DFT results

Si(100)-(2×1):H with one H on each dimer atom, etch step (*Ge)2(*SiH)SiH + HCl(g) → (*Ge)2SiHCl + *SiH2 (HCl breaking the Si-Si dimer bond; Ge in place of two of the site's Si neighbours), 1.18 nm² supercell; r²SCAN+rVV10 (remark: this method missed its lab check on barriers); activation barrier (from the adsorbed state) 1.30 eV; transition-state energy (relative to the separated reactants) 1.16 eV; reverse barrier 2.13 eV; overall barrier (largest rise from any state to a later one) 1.30 eV
hydroxylated α-cristobalite SiO2(101) with 4.9 single silanols per nm², reaction O-SiH2(NEt2)* + N2O → O-SiH(NEt2)(OH)* + N2 (oxidant's insertion; following O-H* + SiH2(NEt2)2 → O-SiH2(NEt2)* + HNEt2; the grafted Si is bonded to one O of the surface), 1.63 nm² supercell; ωB97M-V//r²SCAN+rVV10 (remark: not checked against measurements); activation barrier (from the adsorbed state) 2.22 eV; transition-state energy (relative to the separated reactants) 1.95 eV; reverse barrier (from the adsorbed products) 6.76 eV; overall barrier (largest rise from any state to a later one, desorption included) 2.22 eV